Simulation summary

orthorhombic Li2Ca9Sn3O4 (Cmmm, #65), (021) face; r2SCAN+rVV10; surface energy γ: 0.96 J m-2